crystal & space group & case & method & remark & result \\
\hline
WC & P-6m2 & free-standing 0.73 nm thick (11-20) film, 5 atomic layers, 300 K, current along [0001] & PBEsol on rescaled r2SCAN geometries & not checked against measurements; functionals differ widely on its moments & Sharvin conductance per unit width with E$_{F}$ shifted by -0.2 eV 3.97 G₀/nm; Sharvin conductance per unit width with E$_{F}$ shifted by -0.1 eV 3.64 G₀/nm; Sharvin conductance per unit width with E$_{F}$ shifted by +0.1 eV 6.68 G₀/nm; Sharvin conductance per unit width with E$_{F}$ shifted by +0.2 eV 6.93 G₀/nm \\
otherwise H-passivated Si(001)-(2×1) surface & - & band of the symmetric Si-H stretch of SiH3 bonded to Ge (2 modes per cell) at the reacting site after the step Si2H6(g) → SiH3* + SiH3* (at neighbouring atoms of two dimers in one row (bare Ge and bare Ge)), 2.4 nm² cell & r2SCAN+rVV10 & not checked against measurements; this method's intensities are noisy on Si and Ge, and weak ones by twofold or more; the product may have lower forms & I$_{IR}$ per cell (E ⊥ surface) 33 km/mol \\
gas-phase reaction RuH2(PF3)4 → Ru(PF3)4 + H2 & - & - & rev-vdW-DF2//PBE0-D3(BJ) & not checked against measurements & reaction enthalpy Δ$_{r}$H at T = 298 K 135.5 kJ mol⁻¹ \\
aq. reaction producing CH$_{4}$ + Si(OH)$_{2}$(OSiH$_{3}$)$_{2}$ from Si(OH)(CH$_{3}$)(OSiH$_{3}$)$_{2}$ + H$_{2}$O & - & undissociated molecules at 1 mol/L in pure water, no explicit solvent & ωB97M-V/SMD//B3LYP-D4 & checked against only a few measurements & free energy of reaction ΔG$_{r}$ (T = 25 °C) -96.2 kJ mol⁻¹; reaction electronic energy -86.4 kJ mol⁻¹ \\
two-quintuple-layer α-In$_{2}$Se$_{3}$ slab (tetrahedral sides away from the van der Waals gap) during interlayer slip from AbBcA-BaCcB to AbBcA-CbAaC & - & at -4% biaxial strain, sites lettered from the bottom, anions in capitals & optB86b-vdW & not checked against measurements; a layer's own planes slip at some shifts, so it may keep its form only by symmetry; sensitive to the choice of valence shells & binding energy between the layers 20.36 meV Å⁻²; interlayer shear strength 329 MPa \\
polar Pca2₁ phase of Hf$_{0.5}$Zr$_{0.5}$O$_{2}$ with 6.25 cat.% Sc and compensating vacancies on 1.56% of O sites & - & clamped to the polar phase's (001) plane at -1% biaxial strain, in its own lowest orientation, one quasi-random Hf15Zr15Sc2O63 cell & PBEsol & not checked against measurements & theoretical band gap (counting any defect levels) 3.5 eV \\
neutral Ti atom interacting with a neutral Cu atom in vacuum & - & lowest electronic state found, classical scattering by the repulsive part of the potential, by centre-of-mass energy & scalar-relativistic MP2 & not checked against measurements; less sure, as one determinant describes the pair poorly & momentum-transfer cross section at 100 eV 3.17 Å²; momentum-transfer cross section at 300 eV 1.93 Å²; momentum-transfer cross section at 1000 eV 1.03 Å²; momentum-transfer cross section at 3000 eV 0.532 Å² \\
non-crystalline Si$_{3}$N$_{4}$ with 4.3 surface NH$_{2}$ and 4.3 surface NH per square nanometer & - & MoCl5 adsorbed on a full inhibitor layer of trichloro(propyl)silane (bound by Si(nPr)Cl3 + H* → SiC3H7Cl2* + HCl; 2.6 per nm²), 1.16 nm² cell, gas at 10 Pa & transition-state theory on r2SCAN+rVV10 & not checked against measurements; one patch of a glass that a learned potential made; the slab has a lower form; with estimated vibrations & log10 of the equilibrium fractional coverage by the intact molecule at 400 °C, ignoring reactions -7.9 \\
amorphous In-Ga-Zn oxide (In:Ga:Zn = 2:3:1) & - & O atom (neighbours Ga at 1.84 Å (which has 4 O), Ga at 1.84 Å (4 O), Zn at 2.21 Å (4 O); 2.7 Å from the defect) at an O vacancy holding one H (charge +1; as H on metal; the missing O was bonded to 1 In and 2 Ga; nearest metals Ga at 2.0 Å, In at 2.0 Å, Ga at 2.4 Å, Ga at 3.5 Å and Zn at 3.5 Å) & LAK ΔSCF on r2SCAN geometries & not checked against measurements; a learned potential made the glass; without the cell's charged background, about 0.2 eV higher per unit of positive charge & oxygen 1s core-level binding energy minus its mean value in the film without defects -0.02 eV \\
Ru(CO)$_{4}$ + C$_{2}$H$_{4}$ dissociation channel of the isolated Ru(C$_{2}$H$_{4}$)(CO)$_{4}$ molecule & - & - & r2SCAN-D4//ωB97X-D3(BJ) & not checked against measurements & dissociation energy at 0 K 1.25 eV \\
H at the asymmetric 82° grain boundary (-1 3 -2)/(-1 0 1) in C54 TiSi2 & - & lowest arrangement found, 4.97 solute atoms per nm², with a the shortest axis and c the longest & PBEsol & not checked against measurements & mean energy of segregation per solute atom from its most stable position in bulk TiSi$_{2}$ (negative if exothermic) -0.35 eV \\
MgAlSi & Pnma & - & r²SCAN & not checked against measurements & total EPC strength λ 0.371; a-axis transport EPC constant 0.364; λ$_{tr}$ (∥ b) 0.365; λ$_{tr}$ along the c axis 0.374; ω$_{log}$ 22.2 meV \\
H_i in a-Ga-Zn-O (Ga:Zn = 5:1) & - & 174-atom sample no. 3 & r²SCAN & a learned potential made the glass; not checked against measurements; the RPA puts such levels lower in energy & energy below the CB edge at which the formation energies of the most stable +1 site and the most stable -1 site cross (hydride only for charge -1) -0.44 eV; E$_{C}$ − ε(+1/-1) with each charge state at its lowest-energy site -0.44 eV \\
Y in place of Zr paired with a vacancy of O at the 180° domain wall on (100) in polar orthorhombic (Pca21) ZrO2 & - & with the tetragonal pattern kept and the polar layers in register, charge +1, defect at (0, 0, 0) and (0.25, -0.25, 0.25) of the non-polar parent's cell, 3-fold O site, one defect per 51 Å² of wall, wall moving with oxygen staying in its cation tetrahedron & LDA on r2SCAN+rVV10 geometries & not checked against measurements; the defect changes its form as the wall passes; a layer can be half reversed, so the wall's places are only nominal; the wall slides freely from some places; the fixed cell favours places midway through a step; depends on the cell's width; uncorrected for its images' field, which can attract the wall & overall DW propagation barrier across the defect site (easier direction) 0.644 eV; E$_{a}$ for domain-wall motion past the defect (overall, hard direction) 0.779 eV \\
α-quartz silicon(IV) oxide & - & O-site vacancy, charge 0, atom: Si with 3 O at 1.63 to 1.64 Å and 1 Si at 2.41 Å, 1.4 Å from the defect & r2SCAN ΔSCF & such values missed their lab check; the frozen core may make Si's shifts 10 to 20% too large & Si 2p core-level binding energy shift from the defect-free crystal -0.66 eV; initial-state contribution to the Si 2p core-level shift relative to the perfect crystal -0.15 eV; core-hole screening component of the silicon 2p XPS chemical shift vs. the defect-free crystal -0.51 eV \\
third transition state in the aqueous cleavage of the Si-N bond of Si(NH2)F2-NHSiH3 (a cluster model of silicon nitride) by water & - & 3 further explicit waters, in pure water, associative path; at this point: 2 H transfers & ωB97M-V/SMD//B3LYP-D4 & - & WBI of the Si–N bond to the leaving group 0.77; IAO-derived charge of the silicon center 1.88 e; IAO charge q(N) of the leaving atom -1.19 e \\
H-terminated Ge(100)-(2×1), one H per surface dimer atom & - & reaction Ge-H* + SiH3Cl → Ge-Cl* + SiH4, 1.28 nm² cell, gas at 10 Pa & transition-state theory on ωB97M-V//r2SCAN+rVV10 & r2SCAN+rVV10 missed its lab check on sticking probabilities; a lower path may exist & Arrhenius activation energy for reaction from the adsorbed state (250 °C) 1.68 eV; log k (base 10, k in s⁻¹) for the surface reaction from the adsorbed state at 250 °C -3.5; log10 of the reverse rate constant in s⁻¹ at 250 °C -2.1; log10 of the fraction of impinging molecules that react at 250 °C -16.4 \\
polar Pca2₁ phase of HfO$_{2}$ with 3.12 cat.% Ni and compensating vacancies on 1.56% of O sites & - & stress-free, one quasi-random Hf31NiO63 cell, lowest unconstrained path found for polarization reversal in 32 formula units & HSE06 on r2SCAN+rVV10 geometries & not checked against measurements & activation barrier for ferroelectric switching 67.8 meV per formula unit \\
amorphous In-Ga-Zn-O (In:Ga:Zn = 3:1:1) & - & O atom (bonded to 2 In and 1 Ga; 2.94 Å from the defect) at interstitial H (charge -1; as a hydroxyl; nearest metals In at 2.4 Å, In at 2.5 Å, In at 2.9 Å, Ga at 2.9 Å and Ga at 3.3 Å) & r²SCAN & not checked against measurements; a learned potential made the glass; metals trap two of the electrons, and in HSE06 such forms are almost never as stable as charge +1; without the cell's charged background, about 0.2 eV higher per unit of positive charge; with the core hole its sign may differ & ΔE$_{B}$(O 1s, initial state) with respect to the pristine-film O average -0.44 eV; initial-state ΔBE(O 1s) vs. the same atom without the defect -0.29 eV \\
dissociative attachment of an electron to an isolated Pd(C3H5) molecule to give the allyl anion and atomic palladium & - & - & r2SCAN-D4//ωB97X-D3(BJ) & not checked against measurements & E$_{th}$ (thermochemical, 0 K) 1.64 eV \\
Lu3Ir2Ge3 & Cmcm & r2SCAN structure, axes a < b < c & LAK & - & ρ₀λ product along a (constant mean free path approximation) 16.9 ×10⁻¹⁶ Ω m²; ρ₀λ product along b (constant mean free path approximation) 36.2 ×10⁻¹⁶ Ω m²; ρ₀λ product along c (constant mean free path approximation) 29.6 ×10⁻¹⁶ Ω m²; ρ$_{0λ}$ from the directionally averaged conductivity in the constant-mean-free-path approximation 24.9 ×10⁻¹⁶ Ω m² \\
amorphous In-Ga-Zn-O (In:Ga:Zn = 4:2:3) & - & O atom (bonded to 4 In; 3.06 Å from the defect) at an O vacancy holding two H (charge +2; as one H on metal and a hydroxyl; the missing O was bonded to 3 In; nearest metals In at 2.1 Å, In at 2.5 Å, Zn at 2.8 Å, In at 2.9 Å and Zn at 3.4 Å) & r²SCAN & not checked against measurements; a learned potential made the glass; without the cell's charged background, about 0.2 eV higher per unit of positive charge; with the core hole its sign may differ & ΔE$_{B}$(O 1s, initial state) with respect to the pristine-film O average -0.10 eV; initial-state ΔBE(O 1s) vs. the same atom without the defect -0.03 eV \\
SnO(001) capped with amorphous Al$_{2}$O$_{3}$ & - & Sn atom (bonded to 4 O at 2.13 to 2.23 Å and 1 Al at 2.96 Å; 1.9 Å into the SnO from the interface) in a stack & HSE06 ΔSCF on HSE06+D3(BJ) geometries & atoms' shifts narrowly missed their lab check; one small model of the interface & Sn 3d core-electron binding energy shift (ΔCEBE), with the SnO interior average set to zero -0.04 eV \\
amorphous InGaZnO4 & - & O atom (bonded to 1 In, 1 Ga and 1 Zn; 2.43 Å from the defect) at interstitial H (charge -1; as H on metal; nearest metals Ga at 1.6 Å, Zn at 1.8 Å, Ga at 2.9 Å, In at 3.0 Å and Ga at 3.2 Å) & LAK on r2SCAN geometries & such values missed their lab check; a learned potential made the glass; usually not the lowest form at this charge & ¹⁷O quadrupole coupling C_Q (eQV_zz/h) 5.03 MHz \\